1. CoTa2Ge2 in C2/m: DFT (r2SCAN) mean distance from the Co site to its 4 nearest neighbours 2.289 Å
2. Zr4CoNiGe2Si2 in Cm: DFT (r2SCAN) mean distance from the Co site to its 4 nearest neighbours 2.332 Å